Simulation summary

HSE06 run on CrTi2MoN4 (P3m1) (remark: doubtful: the average over energy may be far from the value at the Fermi level itself, and can even change the other way) finished: density of electronic states g(E) within roughly 0.2 eV on either side of the Fermi level = 0.424 states/eV per atom
PBEsol run on NiAl5 (P-3m1), (11-20) facet, film thickness 8.4 Å finished: density of electronic states g(E) within roughly 0.2 eV on either side of the Fermi level = 0.421 states/eV per atom
r2SCAN run on MgY3N (R-3c) finished: density of electronic states g(E) within roughly 0.2 eV on either side of the Fermi level = 0.771 states/eV per atom
r2SCAN+SOC run on Ca3Ir2Zn3 (Cmcm), (001) surface, 14.8 Å film finished: density of electronic states g(E) within roughly 0.2 eV on either side of the Fermi level = 0.245 states/eV per atom
HSE06 run on SrRuP (P4/nmm), (100) facet, film thickness 8.0 Å finished: density of electronic states g(E) within roughly 0.2 eV on either side of the Fermi level = 0.541 states/eV per atom
HSE12s+SOC run on tellurium (Pm-3m), (111) facet, film thickness 10.9 Å finished: density of electronic states g(E) within roughly 0.2 eV on either side of the Fermi level = 0.292 states/eV per atom
rev-vdW-DF2 run on URh2Ge2 (P4/nmm) (remark: not the ground state) finished: density of electronic states g(E) within roughly 0.2 eV on either side of the Fermi level = 1.806 states/eV per atom, degree of spin polarisation around EF = 62.14 %, maximum local spin moment = 1.909 μB
LDA run on ordered PdIn0.5Al0.5 (P4/mmm) finished: density of electronic states g(E) within roughly 0.2 eV on either side of the Fermi level = 0.342 states/eV per atom
optB88-vdW run on V3Ir (Fm-3m), (110) facet, film thickness 8.4 Å finished: density of electronic states g(E) within roughly 0.2 eV on either side of the Fermi level = 0.919 states/eV per atom
r2SCAN+SOC run on CaPt4Ge2 (P4_2/mnm), (001) facet, film thickness 7.9 Å finished: density of electronic states g(E) within roughly 0.2 eV on either side of the Fermi level = 0.428 states/eV per atom
PBEsol run on vanadium monoxide (P4/nmm), (001) facet, film thickness 4.5 Å finished: density of electronic states g(E) within roughly 0.2 eV on either side of the Fermi level = 0.942 states/eV per atom, degree of spin polarisation around EF = 19.84 %
HSE06 run on NiB4 (R-3m), (11-20) surface, 5.8 Å film finished: density of electronic states g(E) within roughly 0.2 eV on either side of the Fermi level = 0.064 states/eV per atom
HISS run on Y2FeCo3 (P6_3/mmc), (10-10) facet, film thickness 8.8 Å (remark: doubtful: the cells may be in different spin or electronic states, so their differences needn't come from the stated change) finished: density of electronic states g(E) within roughly 0.2 eV on either side of the Fermi level = 0.293 states/eV per atom, degree of spin polarisation around EF = 45.85 %, maximum local spin moment = 3.058 μB
PBEsol run on LaIrGe (P6_3/mmc) finished: density of electronic states g(E) within roughly 0.2 eV on either side of the Fermi level = 0.801 states/eV per atom
r2SCAN run on Sc5CoNi4 (P4/mmm) finished: density of electronic states g(E) within roughly 0.2 eV on either side of the Fermi level = 0.586 states/eV per atom, degree of spin polarisation around EF = 0.08 %, maximum local spin moment = 1.131 μB
GAM run on SrMgZn2Ge2 (P-3m1) finished: density of electronic states g(E) within roughly 0.2 eV on either side of the Fermi level = 0.243 states/eV per atom
PBEsol run on ScNi2Sb (P6_3/mmc) (remark: doubtful: the average over energy may be far from the value at the Fermi level itself, and can even change the other way) finished: density of electronic states g(E) within roughly 0.2 eV on either side of the Fermi level = 0.656 states/eV per atom
PBEsol run on AgCu (Cmmm) finished: density of electronic states g(E) within roughly 0.2 eV on either side of the Fermi level = 0.287 states/eV per atom
PBEsol run on Ta8Ag (I4/mmm), (110) facet, film thickness 13.6 Å finished: density of electronic states g(E) within roughly 0.2 eV on either side of the Fermi level = 1.058 states/eV per atom
PBEsol run on HfAg3 (P4/nmm) finished: density of electronic states g(E) within roughly 0.2 eV on either side of the Fermi level = 0.358 states/eV per atom, Voigt–Reuss–Hill shear modulus = 34.68 GPa, polycrystalline Young's modulus (Hill) = 94.89 GPa, C11 = 147.6 GPa, C12 = 99.57 GPa, C13 = 114.6 GPa
r2SCAN run on HfZrCoNi (Amm2), (110) surface, 5.0 Å film finished: density of electronic states g(E) within roughly 0.2 eV on either side of the Fermi level = 0.871 states/eV per atom
AM05 run on CoNiCu4 (P3m1), (11-20) facet, film thickness 3.7 Å finished: density of electronic states g(E) within roughly 0.2 eV on either side of the Fermi level = 0.832 states/eV per atom, degree of spin polarisation around EF = -57.71 %, maximum local spin moment = 1.924 μB
SG4 run on Sc3Pt2In (P4/mmm) finished: density of electronic states g(E) within roughly 0.2 eV on either side of the Fermi level = 0.697 states/eV per atom
HISS run on TiNb2C (P6_3/mmc), (10-10) facet, film thickness 5.3 Å finished: density of electronic states g(E) within roughly 0.2 eV on either side of the Fermi level = 0.324 states/eV per atom
PBEsol run on YbFe2Ge2 (I4/mmm), (100) facet, film thickness 3.9 Å (remark: doubtful) finished: density of electronic states g(E) within roughly 0.2 eV on either side of the Fermi level = 1.329 states/eV per atom, degree of spin polarisation around EF = -35.65 %
PBEsol run on NiAsS (Pca21), (100) surface, 11.2 Å film finished: density of electronic states g(E) within roughly 0.2 eV on either side of the Fermi level = 0.461 states/eV per atom
PBEsol run on Hf2GaC (P6_3/mmc), (11-20) facet, film thickness 4.9 Å finished: density of electronic states g(E) within roughly 0.2 eV on either side of the Fermi level = 0.778 states/eV per atom
HSE12 run on Ba2Pt4InSn (P-3m1), (10-10) surface, 4.0 Å film finished: density of electronic states g(E) within roughly 0.2 eV on either side of the Fermi level = 0.439 states/eV per atom
WC run on In6Ga2Bi (C2/m), (110) facet, film thickness 8.5 Å finished: density of electronic states g(E) within roughly 0.2 eV on either side of the Fermi level = 0.404 states/eV per atom
r2SCAN run on TiCoSn (Pnma), (100) facet, film thickness 12.4 Å finished: density of electronic states g(E) within roughly 0.2 eV on either side of the Fermi level = 0.572 states/eV per atom
PBEsol run on MgPd5Zn2 (I4/mmm) finished: density of electronic states g(E) within roughly 0.2 eV on either side of the Fermi level = 0.206 states/eV per atom, Voigt–Reuss–Hill shear modulus = 59.76 GPa, polycrystalline Young's modulus (Hill) = 159.1 GPa, C11 = 233.6 GPa, C12 = 96.66 GPa, C13 = 142.1 GPa
r2SCAN+rVV10 run on In3Se2S2 (C2/m), (110) facet, film thickness 3.7 Å finished: density of electronic states g(E) within roughly 0.2 eV on either side of the Fermi level = 0.653 states/eV per atom